DFT results

Compound; Space group; Functional; Result
Rb2CaCeS4; P2/m; r2SCAN+rVV10 shifted to the HSE06 gap; "index of refraction at 589 nm for light polarized 36° from the c-axis 2.16; refractive index for 589 nm light polarised parallel to the b-axis 2.38; index of refraction at 589 nm along a principal axis tilted 19° from a 2.44"
Cs2LiVF6; C2/m; r2SCAN+U shifted to the HSE06 gap; "index of refraction at 589 nm along a principal axis tilted 12° from a 1.50; refractive index for 589 nm light polarised parallel to the b-axis 1.51; index of refraction at 589 nm for light polarized 12° from the c-axis 1.52"
CuGaSeS; I2_12_12_1; r2SCAN shifted to the HSE06 gap; "n (E ∥ a, λ = 589 nm) 3.05; refractive index for 589 nm light polarised parallel to the b-axis 3.05; n (E ∥ c, λ = 589 nm) 2.99"
C6H15N3O9; P2_1; r2SCAN+rVV10 shifted to the HSE06 gap; "refractive index for 589 nm light polarised parallel to the b-axis 1.60; index of refraction at 589 nm along a principal axis tilted 23° from a 1.60; index of refraction at 589 nm for light polarized 33° from the c-axis 1.65"